Computed values

compound, space group, system, method, result, expt.
Ca5Ni2Sb, No. 140, -, r2SCAN, theoretical density 3.38 g cm⁻³; decomposition energy ΔEd (compound minus competing phases) 53 meV atom⁻¹; cohesive energy of the solid 3.19 eV/atom; total density of states (TDOS) at EF 0.51 per eV per atom, -
Mg7Si8O22(O2), C2/m, -, r2SCAN, theoretical density 2.86 g cm⁻³; decomposition energy ΔEd (compound minus competing phases) 50 meV atom⁻¹; cohesive energy of the solid 5.95 eV/atom, -
Sc4Ga2O, No. 139, -, r2SCAN, theoretical density 4.31 g cm⁻³; decomposition energy ΔEd (compound minus competing phases) 41 meV atom⁻¹; cohesive energy of the solid 4.86 eV/atom; total density of states (TDOS) at EF 0.21 per eV per atom, -
Y2TeSe2, No. 71, -, r²SCAN+rVV10, theoretical density 4.86 g cm⁻³; decomposition energy ΔEd (compound minus competing phases) 14 meV atom⁻¹; cohesive energy of the solid 5.33 eV/atom, -
NiIrCl6, No. 5, -, r²SCAN+rVV10, theoretical density 4.46 g cm⁻³; decomposition energy ΔEd (compound minus competing phases) -25 meV atom⁻¹; cohesive energy of the solid 3.41 eV/atom, -
Li2AgGa2, No. 166, -, r2SCAN, theoretical density 5.70 g cm⁻³; decomposition energy ΔEd (compound minus competing phases) 51 meV atom⁻¹; cohesive energy of the solid 2.60 eV/atom; total density of states (TDOS) at EF 0.22 per eV per atom, -
VNi8, No. 139, -, PBEsol, theoretical density 9.14 g cm⁻³; decomposition energy ΔEd (compound minus competing phases) -13 meV atom⁻¹; total density of states (TDOS) at EF 1.28 per eV per atom, -
HfCu2Si2, No. 139, -, r2SCAN, theoretical density 8.57 g cm⁻³; decomposition energy ΔEd (compound minus competing phases) 21 meV atom⁻¹; cohesive energy of the solid 5.09 eV/atom; total density of states (TDOS) at EF 0.21 per eV per atom, -
K2CdTe2, No. 72, -, r²SCAN+rVV10, theoretical density 3.96 g cm⁻³; decomposition energy ΔEd (compound minus competing phases) -25 meV atom⁻¹; cohesive energy of the solid 2.66 eV/atom, -
epsilon-indium sulfide, -, -, r2SCAN, theoretical density 4.86 g cm⁻³; decomposition energy ΔEd (compound minus competing phases) 21 meV atom⁻¹; cohesive energy of the solid 3.46 eV/atom, "In2S3 (I41/amd): cohesive energy = 3.45 eV per atom (heats of formation); In2S3 (β, I41/amd): density = 4.63 g/cm³ (300 K)"
TiTa14W, Cmmm, -, PBEsol, theoretical density 16.46 g cm⁻³; decomposition energy ΔEd (compound minus competing phases) 13 meV atom⁻¹; total density of states (TDOS) at EF 1.31 per eV per atom, -
Ca2SeS, No. 122, -, r²SCAN+rVV10, theoretical density 2.43 g cm⁻³; decomposition energy ΔEd (compound minus competing phases) 354 meV atom⁻¹; cohesive energy of the solid 4.61 eV/atom, -
Mg7Hf2Ni2, Cmmm, -, r2SCAN, theoretical density 4.86 g cm⁻³; decomposition energy ΔEd (compound minus competing phases) 29 meV atom⁻¹; cohesive energy of the solid 3.24 eV/atom; total density of states (TDOS) at EF 0.42 per eV per atom, -
Eu3HgO, No. 221, -, r2SCAN, theoretical density 8.98 g cm⁻³; decomposition energy ΔEd (compound minus competing phases) 15 meV atom⁻¹; cohesive energy of the solid 3.46 eV/atom; total density of states (TDOS) at EF 1.31 per eV per atom, -
full-Heusler Co2HfSn, -, -, r2SCAN, theoretical density 11.45 g cm⁻³; decomposition energy ΔEd (compound minus competing phases) -59 meV atom⁻¹; cohesive energy of the solid 5.16 eV/atom; total density of states (TDOS) at EF 0.18 per eV per atom, "density = 11.56 g/cm³ (AlCu2Mn type, X-ray density)"
Bi3SbTe6, No. 11, -, r2SCAN, theoretical density 6.78 g cm⁻³; decomposition energy ΔEd (compound minus competing phases) 37 meV atom⁻¹; cohesive energy of the solid 2.50 eV/atom, -
CuGeAsTe, No. 160, -, r2SCAN, theoretical density 5.73 g cm⁻³; decomposition energy ΔEd (compound minus competing phases) 48 meV atom⁻¹; cohesive energy of the solid 3.28 eV/atom; total density of states (TDOS) at EF 0.25 per eV per atom, -
LiHgAsO4, No. 82, -, r2SCAN, theoretical density 5.59 g cm⁻³; decomposition energy ΔEd (compound minus competing phases) 39 meV atom⁻¹; cohesive energy of the solid 3.67 eV/atom, -
Lu2NiAg, No. 225, -, r2SCAN, theoretical density 10.73 g cm⁻³; decomposition energy ΔEd (compound minus competing phases) 68 meV atom⁻¹; cohesive energy of the solid 4.34 eV/atom; total density of states (TDOS) at EF 0.65 per eV per atom, -
Th2Zn17-type Y2Fe17, -, -, r2SCAN, theoretical density 7.17 g cm⁻³; decomposition energy ΔEd (compound minus competing phases) 12 meV atom⁻¹; cohesive energy of the solid 4.60 eV/atom; total density of states (TDOS) at EF 0.49 per eV per atom, "Y2Fe17 (Th2Ni17 type, P63/mmc): density = 7.266 g/cm³ (X-ray density)"
ZrTiNi2, No. 38, -, r2SCAN, theoretical density 7.05 g cm⁻³; decomposition energy ΔEd (compound minus competing phases) 39 meV atom⁻¹; cohesive energy of the solid 5.31 eV/atom; total density of states (TDOS) at EF 0.55 per eV per atom, -
CdAl2GeN4, No. 121, -, r2SCAN, theoretical density 5.25 g cm⁻³; decomposition energy ΔEd (compound minus competing phases) 59 meV atom⁻¹; cohesive energy of the solid 4.72 eV/atom, -
Ru3Ir5, No. 119, -, r2SCAN, theoretical density 18.84 g cm⁻³; decomposition energy ΔEd (compound minus competing phases) 9 meV atom⁻¹; cohesive energy of the solid 6.83 eV/atom; total density of states (TDOS) at EF 0.88 per eV per atom, -
ThCu2Sn2, No. 129, -, r2SCAN, theoretical density 9.54 g cm⁻³; decomposition energy ΔEd (compound minus competing phases) 12 meV atom⁻¹; cohesive energy of the solid 4.42 eV/atom; total density of states (TDOS) at EF 0.22 per eV per atom, -
rhodonite (CaMn4Si5O15), -, -, r²SCAN+U, theoretical density 3.60 g cm⁻³; decomposition energy ΔEd (compound minus competing phases) -5 meV atom⁻¹, density = 3.75 g/cm³ (rhodonite)
Eu3Ge5, No. 63, -, r2SCAN, theoretical density 7.33 g cm⁻³; decomposition energy ΔEd (compound minus competing phases) -9 meV atom⁻¹; cohesive energy of the solid 3.93 eV/atom; total density of states (TDOS) at EF 0.55 per eV per atom, -
TlV2Te4, No. 12, -, r²SCAN+rVV10, theoretical density 6.66 g cm⁻³; decomposition energy ΔEd (compound minus competing phases) 39 meV atom⁻¹; cohesive energy of the solid 3.63 eV/atom; total density of states (TDOS) at EF 0.41 per eV per atom, -
Pt8H, No. 216, spin-restricted, r2SCAN, theoretical density 20.50 g cm⁻³; cohesive energy of the solid 5.24 eV/atom; total density of states (TDOS) at EF 1.504 per eV per atom, -
orthorhombic lutetium chromite, -, -, r²SCAN+U, theoretical density 8.58 g cm⁻³; decomposition energy ΔEd (compound minus competing phases) -33 meV atom⁻¹, -
Zn2GeON2, P63mc, -, r2SCAN, theoretical density 5.97 g cm⁻³; decomposition energy ΔEd (compound minus competing phases) 2 meV atom⁻¹; cohesive energy of the solid 3.97 eV/atom, -
Ir16Si15Sb, No. 8, -, r2SCAN, theoretical density 12.96 g cm⁻³; decomposition energy ΔEd (compound minus competing phases) 22 meV atom⁻¹; cohesive energy of the solid 6.52 eV/atom; total density of states (TDOS) at EF 0.34 per eV per atom, -
lithium magnesium borate (LiMgBO3), No. 174, -, r²SCAN+U, theoretical density 2.64 g cm⁻³, -